Calculated properties

When the (103) surface of GaSn2Br5 in I4/mcm is calculated with r2SCAN+rVV10, the surface energy per unit area is 0.18 J/m^2.
We ran r²SCAN on layered perovskite La2Ti2O7 in P21 and found that its lowest eigenvalue of the piezoelectric strain tensor d_3jk (field along polar axis 3) is -7.2 pC/N, its max. thickness-shear k² is 5.7 %, its highest e31,f of a substrate-clamped film is 1.38 C m⁻² and its maximum energy harvesting figure of merit e31,f²/ε is 3.5 GPa.
We ran linear response in r2SCAN on LaCuSi2 in Cmcm and found that its electron-phonon interaction constant λ is 0.39.
When ZnGeTeO6 in P42nm (temperature: 300) is calculated with Boltzmann equation in r2SCAN, the κl,avg (300 K, phonon BTE, r2SCAN) is 15.52 W/(m·K), the r2SCAN phonon thermal conductivity κph in the direction of poorest heat conduction at 300 K is 15.0 W/(m·K), the κL anisotropy (max/min) at 300 K from the r²SCAN phonon BTE is 1.10, the average phonon broadening relative to mode frequency at 300 K from the BTE with the r2SCAN functional is 1.20 % and the Wigner coherence term as a fraction of the total lattice thermal conductivity at 300 K (r2SCAN, Boltzmann transport) is 2.85 %.
When Cu2SO4 in Fddd is calculated with r2SCAN+U, the shear modulus of elasticity is 21 GPa and the Young's modulus E is 56 GPa.
We ran HSE06 on Hg2O in P3121 and found that its calculated energy gap is 0.93 eV.
We ran r²SCAN on TaMo in Imma and found that its enthalpy of formation is -0.19 eV/atom.
We ran r²SCAN on SnTa2Se4 in R-3m and found that its transport spin polarization (negative if minority spins dominate) is 0.00 %, its minimum plasma frequency over all directions is 2.42 eV, its largest principal plasma frequency is 3.99 eV, its ρλ is 19.7 10⁻¹⁶ Ω m², its ρ × λ (best axis) is 15.2 10⁻¹⁶ Ω m² and its ρ0λ along the worst transport axis is 48.3 10⁻¹⁶ Ω m².
We ran HSE06 on PbZrO3 in P21/c and found that its net magnetization is 0.00 μB/atom.
We ran Boltzmann equation in PET-MAD, on a structure that the potential relaxed and DFT didn't on calcite-type ScBO3 (temperature: 300, grain: 20) and found that its direction-averaged κL for 20 nm grains at 300 K from the phonon BTE with an MLIP is 7.19 W/(m·K).
We ran HSE06 on Mg2AsI6Br in P-1 and found that its enthalpy of formation is -0.87 eV/atom.
When YSi3O2 in P-3m1 is calculated with r²SCAN, the shear modulus of elasticity is 65 GPa and the Young's modulus E is 164 GPa.
When BeSiAsP in Pmm2 (temperature: 300) is calculated with r²SCAN, the c-axis lattice thermal conductivity at 300 K from the Boltzmann transport equation with r2SCAN is 87.61 W/(m·K).
We ran r²SCAN on the (11-20) face of AlOF in P-6m2 and found that its ionisation energy is 8.77 eV.
When HgZnSnTe4 in I-4 is calculated with HSE06, the calculated direct gap Eg^dir is 1.25 eV.
When ZnPtO2 in P42/mmc is calculated with r²SCAN, the net magnetization is 0.00 μB/atom.
We ran the Bethe-Salpeter equation for an X-ray absorption spectrum (on r2SCAN's bands) on K6(O2)Br4 in R-3c (element: O) and found that its BSE absorption cross-section at the first O K-edge peak is 5.08 Mb.
We ran PBEsol on TiNiSi-type MnCoGe and found that its enthalpy of formation is -0.18 eV/atom.
When TmAgTe2 in P3m1 is calculated with r2SCAN+rVV10, the theoretical density is 7.23 g/cc and the energy relative to competing phases is 37 meV per atom. In experiments on it, the density is 7.93 g/cm³ (trigonal, CuScS2 type, X-ray).
We ran PBEsol, with the gap widened to HSE06's on 2H-MoSe2 (carriers: electrons) and found that its optical dielectric constant ε∞ with the gap opened to match HSE06 is 11.7 and its static permittivity εs (HSE06-corrected band gap) is 12.1.
We ran r2SCAN+rVV10 on BaMoF8 in P422 and found that its theoretical density is 4.71 g/cc, its energy relative to competing phases is 2 meV per atom and its energy of cohesion is 4.67 eV/atom.
When FeCrF6 in R-3 (temperature: 300) is calculated with r2SCAN+U (remark: without scattering by spins), the largest eigenvalue of κ_lat (r2SCAN+U, phonon BTE, T = 300 K) is 13.81 W/(m·K), the directionally averaged isotopically pure lattice thermal conductivity κ_lat at 300 K from the Boltzmann transport equation with r²SCAN+U is 10.51 W/(m·K), the a-axis lattice thermal conductivity κ_lat at 300 K (r2SCAN+U, phonon BTE) is 8.85 W/(m·K), the lattice thermal conductivity along the b axis at 300 K (BTE, r2SCAN+U) is 8.85 W/(m·K) and the lattice thermal conductivity along the c axis at 300 K (BTE, r2SCAN+U) is 13.81 W/(m·K).
When CdZnS2 in R3m is calculated with r2SCAN with the gap of HSE06, with independent particles, the extinction coefficient k of the film at 193 nm is 1.29 and the thin-film refractive index (n) at λ = 193 nm is 3.09.
We ran the Boltzmann equation for a metal (r2SCAN, scaled by Ziman's formula, with PBEsol's spin-orbit correction) on Sc3HfN4 in Pm-3m (spin-orbit: if heavy) and found that its phonon-limited electrical resistivity at 77 K from the Ziman formula is 0.61 μΩ cm.
When GeWO5 in I-4 is calculated with r²SCAN, the shear modulus of elasticity is 92 GPa and the Young's modulus E is 235 GPa.
We ran r²SCAN on Li8Ti3TaN8 in P-3m1 and found that its theoretical density is 4.60 g/cc, its energy relative to competing phases is 67 meV per atom, its energy of cohesion is 4.84 eV/atom and its DOS at EF is 0.22 per eV per atom.
When CuGaI4 in I-4 is calculated with at 0 K, LDA, the maximum rij^S is 8.14 pm/V, the largest n³r at constant strain is 117.5 pm/V and the maximum ratio of clamped n³r to the dielectric constant in the field direction is 16.65 pm/V.
We ran r2SCAN+rVV10 on Ag3Au3Ge10P12 in R3m and found that its enthalpy of formation is -0.06 eV/atom.
When the (103) surface of PbU2O2 in I4/mmm is calculated with r²SCAN, the surface energy per unit area is 0.85 J/m^2.
We ran r²SCAN on the (11-2) face of Zn2I5Cl in C2 and found that its surface energy per unit area is 0.13 J/m^2.
We ran AMSET without the carriers' screening of phonons (r2SCAN's bands fitted to HSE06's, with spin-orbit coupling) on NaInSb2 in P-421m (temperature: 600, bands: hse06, carriers: holes, doping: 19) and found that its p-type carrier mobility at 600 K computed with AMSET is 119 cm²/Vs, its hole drift mobility along the second-best axis at T = 600 K from AMSET is 127 cm²/Vs, its fraction of hole scattering due to polar phonons in the pure crystal at 600 K is 95 %, its hole POP scattering rate at 600 K (undoped crystal) is 36.5 per ps, its μp from AMSET at 600 K and 10¹⁹ holes/cm³ is 93 cm²/Vs and its AMSET electrical conductivity at 600 K for a hole concentration of 10¹⁹ cm⁻³ is 149 S/cm.
When LiCu2ZnTe4 in I-42m is calculated with r2SCAN+rVV10, the net magnetization is 0.00 μB/atom.